DFT results

Calculations on interstitial oxygen (O_{i}) in Al7ScN8 (Cm) (an ordered alloy) with r²SCAN with HSE06 band edges (remark: a lower state may be missing; the host's gap may be too narrow) yield a (1+/0) level relative to the valence band maximum of 1.19 eV, a donor ionization energy (1+/0) of 4.16 eV, a (0/2−) level relative to the valence band maximum of 3.22 eV and a (0/2−) level's depth below the conduction band minimum of 2.12 eV.
Calculations on interstitial titanium (Ti_{i}) in diamond (carbon) with HSE06 (remark: a lower state may be missing; not converged with the cell's size; less sure for a partly filled d or f shell; a charge may not be stable; the host's gap may be too narrow; this method missed its lab check) yield an acceptor ionization energy (0/1−) of 3.99 eV, a (0/1−) level's depth below the conduction band minimum of 1.31 eV, a (1−/2−) level relative to the valence band maximum of 4.21 eV and a (1−/2−) level's depth below the conduction band minimum of 1.09 eV.
With r²SCAN with HSE06 band edges + a polaron self-interaction correction, we obtain for potassium at the hafnium position (K_{Hf}) in monoclinic hafnium dioxide (remark: the host's gap may be too narrow; the carriers probably lie mostly on the host's atoms) a (2−/3−) level relative to the valence band maximum of 1.88 eV and a (2−/3−) level's depth below the conduction band minimum of 3.81 eV.
With r2SCAN, we obtain for substitutional N at the O site in amorphous InGaZnO4 (at an O site originally bonded to Ga at 1.88 Å, Zn at 2.06 Å, Ga at 2.15 Å, In at 2.18 Å) (remark: a learned potential made the glass; not checked against measurements, and a related check on crystals missed; one site in one model; may include the glass's own relaxation; includes a lasting rearrangement of the glass) a (1+/1−) level relative to the valence band maximum of 0.48 eV.
With HSE06, we obtain for interstitial Si in HfZrO4 (P21) (an ordered alloy) (remark: a lower state may be missing; the host's gap may be too narrow; the guest may have taken a host atom's site; this method missed its lab check) a (2−/4−) level relative to the valence band maximum of 5.06 eV and a (2−/4−) level's depth below the conduction band minimum of 0.69 eV.
With dielectric-dependent range-separated hybrid r²SCAN, we obtain for substitutional Zn on the Sn site in freestanding 1T-SnSe2 monolayer (remark: one charge is never the lowest in HSE06 (negative U); such values missed their lab check) an acceptor ionization energy (0/1−) of 1.88 eV, a (0/1−) level's depth below the conduction band minimum of 0.49 eV, a vacuum-aligned ε(0/-1) of -5.17 eV, a (1−/2−) level relative to the valence band maximum of 1.82 eV, a (1−/2−) level's depth below the conduction band minimum of 0.54 eV and a vacuum-aligned ε(-1/-2) of -5.23 eV.
Calculations on interstitial tungsten (W_{i}) in 3C-carborundum with HSE06 (remark: a lower state may be missing; spin-orbit coupling matters here, and is left out; less sure for a partly filled d or f shell; this method missed its lab check) yield a (3+/2+) level relative to the valence band maximum of 0.67 eV, a (3+/2+) level's depth below the conduction band minimum of 1.56 eV, a (2+/1+) level relative to the valence band maximum of 1.06 eV, a (2+/1+) level's depth below the conduction band minimum of 1.17 eV, a (1+/0) level relative to the valence band maximum of 1.83 eV and a donor ionization energy (1+/0) of 0.39 eV.
Calculations on Pd on La's site in hexagonal La2O3 (P-3m1) with G₀W₀@r²SCAN + r²SCAN relaxation energies (remark: less sure for a partly filled d or f shell; r2SCAN misplaces the host's 4f levels; the host's gap may be too narrow; not converged with the cell's size; not checked against measurements) yield a (1+/1−) level relative to the valence band maximum of 1.41 eV and a (1−/3−) level relative to the valence band maximum of 3.33 eV.
With G₀W₀@r²SCAN + r²SCAN+rVV10 relaxation energies, we obtain for carbon at the arsenic position (C_{As}) in monoclinic arsenic(III) selenide (P21/c) (on the 4e site with 3 Se neighbours at a mean 2.42 Å) (remark: not converged with the cell's size; not checked against measurements) a (1+/0) level relative to the valence band maximum of 0.69 eV and an acceptor ionization energy (0/1−) of 1.53 eV.
With HSE06, we obtain for interstitial O in amorphous In-Ga-Zn oxide (In:Ga:Zn = 1:2:1) (at a site where it rests at charge 0 as a peroxide ion, with O bonded to In at 2.14 Å, In at 2.20 Å, and O bonded to Zn at 2.01 Å, Zn at 2.21 Å, In at 2.25 Å) (remark: a learned potential made the glass; not checked against measurements, and a related check on crystals missed; one site in one model) a (0/2−) level relative to the valence band maximum of 1.95 eV.
With HSE06, we obtain for Os on Al's site in α-Al2O3 (R-3c) (net spin 2 μB at charge +3 and 3 μB at charge +2) a (3+/2+) level relative to the valence band maximum of 0.14 eV and a (3+/2+) level's depth below the conduction band minimum of 7.97 eV.
With r²SCAN with HSE06 band edges, we obtain for interstitial Fe in B-Ta2O5 (C2/c) (remark: a lower state may be missing; less sure for a partly filled d or f shell; the host's gap is unsure) a (3+/2+) level relative to the valence band maximum of 2.65 eV, a (3+/2+) level's depth below the conduction band minimum of 2.09 eV, a (2+/1+) level relative to the valence band maximum of 3.73 eV, a (2+/1+) level's depth below the conduction band minimum of 1.01 eV, a (1+/0) level relative to the valence band maximum of 4.12 eV and a donor ionization energy (1+/0) of 0.62 eV.